Computed values

- Ru4 cluster adsorbed on monolayer WS$_{2}$, no reaction with the surface: r²SCAN+rVV10 (remark: this method missed its lab check) energy of the heaped or upright form less the flat-lying form -0.99 eV
- a 3-atom Mo cluster on TiN(111), with a full layer of O in the places of the next N, and H on one O in three, unreacted with the surface: RPBE (remark: the same calculation in r2SCAN+rVV10 missed its lab check; rests on an intact structure that is metastable against reacting with the surface; an idealized termination; the flat form isn't level) energy of the heaped or upright form less the flat-lying form 0.02 eV
- 4-atom bismuth cluster on the (111) surface of copper, no reaction with the surface: PBEsol (remark: the same calculation in r2SCAN+rVV10 missed its lab check; a larger cell may hold a lower, longer shape) energy of the heaped or upright form less the flat-lying form 2.03 eV
- 4-atom ruthenium cluster on the (110) surface of molybdenum, no reaction with the surface: r²SCAN+rVV10 (remark: this method missed its lab check) energy of the heaped or upright form less the flat-lying form 2.68 eV
- a 4-atom Ti cluster on bare AlN(10-10), unreacted with the surface: rev-vdW-DF2 (remark: the same calculation in r2SCAN+rVV10 missed its lab check; the flat form isn't level) energy of the heaped or upright form less the flat-lying form 1.89 eV
- 5-atom palladium cluster on the (0001) surface of ruthenium, no reaction with the surface: RPBE (remark: the same calculation in r2SCAN+rVV10 missed its lab check) energy of the heaped or upright form less the flat-lying form 1.18 eV
- 6-atom W cluster on clean W$_{2}$N(001) in the tetragonal β-Mo$_{2}$N structure type, no reaction with the surface: RPBE (remark: the same calculation in r2SCAN+rVV10 missed its lab check; a larger cell may hold a lower, longer shape; rests on an intact structure that is metastable against reacting with the surface; the program warned about an electronic state; the surface is metastable, as it has a lower form) energy of the heaped or upright form less the flat-lying form -0.41 eV
- a 3-atom Al cluster on W(110), unreacted with the surface: RPBE (remark: the same calculation in r2SCAN+rVV10 missed its lab check) energy of the heaped or upright form less the flat-lying form 1.68 eV
- Pd6 cluster adsorbed on the clean ($\bar{1}$11) surface of monoclinic HfO$_{2}$, no reaction with the surface: PBEsol (remark: the same calculation in r2SCAN+rVV10 missed its lab check; rests on an intact structure that is metastable against reacting with the surface) energy of the heaped or upright form less the flat-lying form -0.55 eV
- 5-atom ruthenium cluster on the (111) surface of silver, no reaction with the surface: RPBE (remark: the same calculation in r2SCAN+rVV10 missed its lab check; the program warned about an electronic state; its magnetic state differs between methods) energy of the heaped or upright form less the flat-lying form -0.45 eV
- supported Ag3 cluster on the bare (10$\bar{1}$0) facet of ZnO in the wurtzite (B4) structure, no reaction with the surface: r²SCAN+rVV10 (remark: this method missed its lab check) energy of the heaped or upright form less the flat-lying form 0.42 eV
- 2 Sb atoms clustered on an α-cristobalite SiO$_{2}$(101) surface having 4.9 single surface hydroxyls (one OH per Si) per nm², no reaction with the surface: HSE06+D3(BJ)//r²SCAN+rVV10 (remark: the same calculation in r2SCAN+rVV10 missed its lab check) energy of the heaped or upright form less the flat-lying form 0.11 eV
- Ti5 cluster adsorbed on monolayer MoS$_{2}$, no reaction with the surface: PBEsol (remark: the same calculation in r2SCAN+rVV10 missed its lab check; rests on an intact structure that is metastable against reacting with the surface) energy of the heaped or upright form less the flat-lying form 0.76 eV
- W6 adsorbed on single-layer 1T-HfS$_{2}$, no reaction with the surface: r²SCAN+rVV10 (remark: this method missed its lab check; rests on an intact structure that is metastable against reacting with the surface; the flat form isn't level) energy of the heaped or upright form less the flat-lying form -2.91 eV
- Ir_6/GaN(10$\bar{1}$0) (clean surface), no reaction with the surface: HSE06+D3(BJ)//r²SCAN+rVV10 (remark: the same calculation in r2SCAN+rVV10 missed its lab check; a larger cell may hold a lower, longer shape; rests on an intact structure that is metastable against reacting with the surface; the program warned about an electronic state; the flat form isn't level) energy of the heaped or upright form less the flat-lying form 0.30 eV
- Pt_2/ZrN(100) (clean surface), no reaction with the surface: PBEsol (remark: the same calculation in r2SCAN+rVV10 missed its lab check) energy of the heaped or upright form less the flat-lying form 0.69 eV
- 3-atom Ta cluster on the bare, p(2×2)-reconstructed Si(100) surface with buckled dimers, no reaction with the surface: PBEsol (remark: the same calculation in r2SCAN+rVV10 missed its lab check; an atom lies within the surface; rests on an intact structure that is metastable against reacting with the surface; the flat form isn't level) energy of the heaped or upright form less the flat-lying form 1.09 eV
- a 6-atom Ta cluster on graphene, unreacted with the surface: rev-vdW-DF2 (remark: the same calculation in r2SCAN+rVV10 missed its lab check) energy of the heaped or upright form less the flat-lying form -2.87 eV
- Nb 5-mer on monolayer hexagonal BN, no reaction with the surface: rev-vdW-DF2 (remark: the same calculation in r2SCAN+rVV10 missed its lab check) energy of the heaped or upright form less the flat-lying form -0.66 eV
- clean Ta-terminated θ-TaN(0001) surface with an adsorbed W_6 cluster, no reaction with the surface: PBEsol (remark: the same calculation in r2SCAN+rVV10 missed its lab check; a larger cell may hold a lower, longer shape) energy of the heaped or upright form less the flat-lying form 0.77 eV
- Ru_5 cluster on the clean W-terminated WC(0001) surface, no reaction with the surface: r²SCAN+rVV10 (remark: this method missed its lab check) energy of the heaped or upright form less the flat-lying form 2.70 eV
- 3-atom copper cluster on the (111) surface of platinum, no reaction with the surface: PBEsol (remark: the same calculation in r2SCAN+rVV10 missed its lab check) energy of the heaped or upright form less the flat-lying form 1.45 eV
- 6-atom tin cluster on the (110) surface of tantalum, no reaction with the surface: RPBE (remark: the same calculation in r2SCAN+rVV10 missed its lab check) energy of the heaped or upright form less the flat-lying form 0.95 eV
- a 5-atom Mo cluster on monolayer WSe2, unreacted with the surface: r²SCAN+rVV10 (remark: this method missed its lab check) energy of the heaped or upright form less the flat-lying form -1.65 eV
- 4-atom Mo cluster on bare Si0.5Ge0.5(100), with buckled dimers (p(2×2)), no reaction with the surface: rev-vdW-DF2 (remark: the same calculation in r2SCAN+rVV10 missed its lab check; may include a change of the surface itself; an atom lies within the surface; a much lower form may have been missed; rests on an intact structure that is metastable against reacting with the surface; the heaped form may be barely stable, or a saddle; the flat form isn't level) energy of the heaped or upright form less the flat-lying form 0.69 eV
- a 2-atom Mo cluster on monolayer 1T-PtSe2, unreacted with the surface: r²SCAN+rVV10 (remark: this method missed its lab check; rests on an intact structure that is metastable against reacting with the surface) energy of the heaped or upright form less the flat-lying form 0.38 eV
- a 5-atom Cu cluster on monolayer MoSe2, unreacted with the surface: rev-vdW-DF2 (remark: the same calculation in r2SCAN+rVV10 missed its lab check) energy of the heaped or upright form less the flat-lying form 0.06 eV
- 5-atom Mo cluster on bare C54-TiSi2(001), no reaction with the surface: RPBE (remark: the same calculation in r2SCAN+rVV10 missed its lab check; rests on an intact structure that is metastable against reacting with the surface; the thin slab distorts; the surface is metastable, as it has a lower form) energy of the heaped or upright form less the flat-lying form -0.39 eV
- Au_3/MgO(100) (clean surface), no reaction with the surface: PBEsol (remark: the same calculation in r2SCAN+rVV10 missed its lab check; the flat form isn't level) energy of the heaped or upright form less the flat-lying form -0.32 eV
- Bi_3 cluster on the clean α-Al$_{2}$O$_{3}$(0001) surface, no reaction with the surface: PBEsol (remark: the same calculation in r2SCAN+rVV10 missed its lab check; the flat form isn't level) energy of the heaped or upright form less the flat-lying form 0.87 eV
- Cu_3/RuO$_{2}$(110) (clean surface), no reaction with the surface: PBEsol (remark: the same calculation in r2SCAN+rVV10 missed its lab check; the slab's magnetism may be an artefact) energy of the heaped or upright form less the flat-lying form 0.28 eV
- Ag_4/β-Si$_{3}$N$_{4}$(0001) (bare surface), no reaction with the surface: PBEsol (remark: the same calculation in r2SCAN+rVV10 missed its lab check; the surface is metastable, as it has a lower form) energy of the heaped or upright form less the flat-lying form -0.01 eV